First-principles data

Formula  Theory  Remark  Result
I-42d AgInSe2(101) on I-42d CdSnAs2(101), fit 2  r²SCAN+rVV10  -  reversible work per unit area to separate the interface into two free surfaces 0.67 J/m²; shortest cross-interface distance d_min 2.58 Å; interface dipole Δ 0.12 eV
Y (0001) coating on Ti-ended 312 MAX-type Ti₃AlC₂ (0001)  r²SCAN+rVV10  -  reversible work per unit area to separate the interface into two free surfaces 3.14 J/m²; metal–substrate work of adhesion Wa (not exceeding 2σ_metal) 2.42 J/m²; equilibrium wetting angle θeq 0 deg; vertical distance across the interface 2.92 Å
CdP₂ (010) on top of Si₂N₂O (110)  r²SCAN+rVV10  -  work per unit area to separate the interface into two free surfaces 0.75 J/m²; shortest film–substrate distance 2.24 Å; interface dipole Δ -2.12 eV
Hf₂Si (101) on top of SrCuAs (10-10)  r²SCAN+rVV10  this method failed a lab check: work of separation  work per unit area to separate the interface into two free surfaces 1.97 J/m²
Ru(0001) on BaF2(111) (fluorite structure)  r²SCAN+rVV10  this method failed a lab check: a work of adhesion's change between two substrates  reversible work per unit area to separate the interface into two free surfaces 0.57 J/m²; metal–substrate work of adhesion Wa (not exceeding 2σ_metal) 0.57 J/m²; equilibrium wetting angle θeq 146 deg
TiAlN₂ (001) [rock salt (100)] on top of Au₂O₃ (010)  r²SCAN+rVV10  this method failed a lab check: work of separation  work per unit area to separate the interface into two free surfaces 6.17 J/m²
R-3m RbHoS2(10-14) on P21/c La2SiO5(010)  r²SCAN+rVV10  -  work per unit area to separate the interface into two free surfaces 0.77 J/m²; shortest film–substrate distance 2.15 Å; interface dipole Δ 0.31 eV
Tl (0001) coating on TiSi₂ (001) (C49 type)  r²SCAN+rVV10  -  reversible work per unit area to separate the interface into two free surfaces 1.18 J/m²; metal–substrate work of adhesion Wa (not exceeding 2σ_metal) 0.94 J/m²; equilibrium wetting angle θeq 0 deg; vertical distance across the interface 2.51 Å
Hf₃Ge₂ (100) on top of Cu (100)  r²SCAN+rVV10  -  work per unit area to separate the interface into two free surfaces 3.24 J/m²; shortest film–substrate distance 2.42 Å; contact potential difference Φ(Hf₃Ge₂) − Φ(Cu) -1.19 eV
MgF₂ (101) on top of La₂Si₂O₇ (001)  r²SCAN+rVV10  -  work per unit area to separate the interface into two free surfaces 1.17 J/m²; shortest film–substrate distance 1.99 Å; interface dipole Δ 0.98 eV
Pm-3m HoTl(100) on I4/mcm Fe2B(001)  r²SCAN+rVV10  -  work per unit area to separate the interface into two free surfaces 4.69 J/m²; shortest film–substrate distance 2.70 Å; contact potential difference Φ(HoTl) − Φ(Fe₂B) -2.08 eV
Bi (01-12) on top of monoclinic BiVO₄ (11-1)  r²SCAN+rVV10  this method failed a lab check: work of separation  work per unit area to separate the interface into two free surfaces 0.40 J/m²
Cmcm CaTi2O4(001) on P63/mmc MoSe2(0001)  r²SCAN+rVV10  this method failed a lab check: work of separation  work per unit area to separate the interface into two free surfaces 1.18 J/m²
NiAl (110) coating on anti-anatase-type Mo₂N (101)  r²SCAN+rVV10  this method failed its lab check  reversible work per unit area to separate the interface into two free surfaces 3.09 J/m²; metal–substrate work of adhesion Wa (not exceeding 2σ_metal) 3.09 J/m²; equilibrium wetting angle θeq 57 deg
LaGa₂ (0001) on top of hexagonal MoTe₂ (0001)  r²SCAN+rVV10  this method failed a lab check: work of separation  work per unit area to separate the interface into two free surfaces 1.39 J/m²
Ba (110) coating on Mo-ended CuAl2-type Mo₂B (001)  r²SCAN+rVV10  -  reversible work per unit area to separate the interface into two free surfaces 1.91 J/m²; metal–substrate work of adhesion Wa (not exceeding 2σ_metal) 0.80 J/m²; equilibrium wetting angle θeq 0 deg; vertical distance across the interface 2.87 Å
HfMo₂ (111) on top of WSi₂ (110)  r²SCAN+rVV10  -  work per unit area to separate the interface into two free surfaces 4.85 J/m²; shortest film–substrate distance 2.59 Å; contact potential difference Φ(HfMo₂) − Φ(WSi₂) 0.55 eV
Zn₂SnO₄ (010) [spinel (110)] on top of As₂Se₃ (010)  r²SCAN+rVV10  -  work per unit area to separate the interface into two free surfaces 0.67 J/m²; shortest film–substrate distance 1.83 Å; interface dipole Δ -0.21 eV
CaAg (010) on top of Pb (111)  r²SCAN+rVV10  -  work per unit area to separate the interface into two free surfaces 1.19 J/m²; shortest film–substrate distance 2.91 Å; contact potential difference Φ(CaAg) − Φ(Pb) -0.83 eV
Ir (111) coating on orthorhombic perovskite-type CaTiO₃ (100)  r²SCAN+rVV10  this method failed a lab check: a work of adhesion's change between two substrates  reversible work per unit area to separate the interface into two free surfaces 1.07 J/m²; metal–substrate work of adhesion Wa (not exceeding 2σ_metal) 1.07 J/m²; equilibrium wetting angle θeq 129 deg
Pt3Sn(111) on WO3(010) (monoclinic tungsten trioxide structure)  r²SCAN+rVV10  this method failed a lab check: a work of adhesion's change between two substrates  reversible work per unit area to separate the interface into two free surfaces 0.50 J/m²; metal–substrate work of adhesion Wa (not exceeding 2σ_metal) 0.50 J/m²; equilibrium wetting angle θeq 135 deg
Ni (001) coating on B-type pentoxide-type Nb₂O₅ (110)  r²SCAN+rVV10  this method failed a lab check: a work of adhesion's change between two substrates  reversible work per unit area to separate the interface into two free surfaces 1.58 J/m²; metal–substrate work of adhesion Wa (not exceeding 2σ_metal) 1.58 J/m²; equilibrium wetting angle θeq 117 deg
LaPt₂ (111) on top of Pd₃Sn (111)  r²SCAN+rVV10  -  work per unit area to separate the interface into two free surfaces 3.00 J/m²; shortest film–substrate distance 2.58 Å; contact potential difference Φ(LaPt₂) − Φ(Pd₃Sn) -1.25 eV
Zr (0001) on top of hexagonal Co (0001)  r²SCAN+rVV10  -  work per unit area to separate the interface into two free surfaces 4.40 J/m²; shortest film–substrate distance 2.49 Å; contact potential difference Φ(Zr) − Φ(Co) -0.69 eV
CaTi₂O₄ (010) on top of SrBiO₃ (011)  r²SCAN+rVV10  this method failed a lab check: work of separation  work per unit area to separate the interface into two free surfaces 3.28 J/m²
Ir (111) coating on litharge-type SnO (001)  r²SCAN+rVV10  this method failed its lab check  reversible work per unit area to separate the interface into two free surfaces 2.08 J/m²; metal–substrate work of adhesion Wa (not exceeding 2σ_metal) 2.08 J/m²; equilibrium wetting angle θeq 106 deg
Ir (111) coating on rutile-type RuO₂ (100)  r²SCAN+rVV10  -  reversible work per unit area to separate the interface into two free surfaces 2.07 J/m²; metal–substrate work of adhesion Wa (not exceeding 2σ_metal) 2.07 J/m²; equilibrium wetting angle θeq 107 deg; vertical distance across the interface 1.91 Å
Li (110) on top of Fe (110)  r²SCAN+rVV10  -  work per unit area to separate the interface into two free surfaces 2.21 J/m²; shortest film–substrate distance 2.51 Å; contact potential difference Φ(Li) − Φ(Fe) -1.77 eV
Mo₂C (010) on top of triclinic HfZrO₄ (101) [baddeleyite (-101)]  r²SCAN+rVV10  this method failed a lab check: work of separation  work per unit area to separate the interface into two free surfaces 2.26 J/m²
Ta₃S₂ (010) on top of Ti (0001)  r²SCAN+rVV10  -  work per unit area to separate the interface into two free surfaces 2.63 J/m²; shortest film–substrate distance 2.32 Å; contact potential difference Φ(Ta₃S₂) − Φ(Ti) 0.30 eV
Rb₂S₅ (001) on top of PbSe (100)  r²SCAN+rVV10  -  work per unit area to separate the interface into two free surfaces 0.32 J/m²; shortest film–substrate distance 3.08 Å; interface dipole Δ -0.55 eV
Ti₂C (100) on top of HoAs (100)  r²SCAN+rVV10  -  work per unit area to separate the interface into two free surfaces 1.81 J/m²; shortest film–substrate distance 2.51 Å; contact potential difference Φ(Ti₂C) − Φ(HoAs) -0.21 eV